First-principles data

We ran Boltzmann equation in the hybrid HSE06, with N's mass set to 65 on orthorhombic Zn2NI in No. 62 (temperature: 300, mass of: N, mass: 65.0) and found that its ⟨κl⟩ (300 K, BTE, HSE06, one element assigned a different mass) is 1.21 W m-1 K-1, its largest principal value of the HSE06 BTE lattice thermal conductivity tensor at room temperature after mass substitution on one element is 1.42 W m-1 K-1, its smallest eigenvalue of κ_lat (HSE06, phonon BTE, T = 300 K, one element's mass altered) is 1.02 W m-1 K-1, its phonon thermal conductivity anisotropy (highest/lowest direction) at room temperature from the Boltzmann equation in HSE06, with mass substitution on one element is 1.39, its mean lattice thermal conductivity κl at room temperature from HSE06 Boltzmann transport, with all elements monoisotopic and one assigned a different mass is 1.23 W m-1 K-1 and its HSE06-BTE average phonon linewidth normalized by frequency at room temperature with mass substitution on one element is 5.78 %.